Computed values

r2SCAN meta-GGA gives hcp Cu (P6_3/mmc, no. 194) a 3d-projected local density of states at the Fermi level per eV per copper atom of 0.10.

r2SCAN meta-GGA gives HfIn2Nb (P4/mmm, no. 123) a 5d-projected local density of states at the Fermi level per eV per hafnium atom of 0.59, a 4d-projected local density of states at the Fermi level per eV per niobium atom of 0.83, a 5s-projected local density of states at the Fermi level per eV per indium atom of 0.009 and a 5p-projected local density of states at the Fermi level per eV per indium atom of 0.12.